r2SCAN+D4 predicts that a neutral carbon vacancy defect (Vac_{C}) in Al4CN2O (#121) (supercell size: 40 atoms) has a total spin magnetic moment of the cell of 2 μ_B and a maximum spin magnetic moment on a single atom of 0.069 μ_B.
DFT (PBEsol) predicts that Mo substituting for Al in MoSi2-type Au2Al (I4/mmm) (1 in 9) (remark: doubtful) has a total spin magnetic moment of the cell of 0.840 μ_B.
r2SCAN+D3(BJ)-ATM gives a chlorine-for-selenium substitution (Cl_{Se}) in a sheet of Mg2SeI2 (site fraction 1/9) (remark: doubtful) a total spin magnetic moment of the cell of 0.500 μ_B and a maximum spin magnetic moment on a single atom of 0.016 μ_B.
SOGGA gives a tungsten-for-tantalum substitution (W_{Ta}) in CaTaNO2 (#140) (site fraction 1/8) (remark: doubtful) a total spin magnetic moment of the cell of 0.333 μ_B and a maximum spin magnetic moment on a single atom of 0.201 μ_B.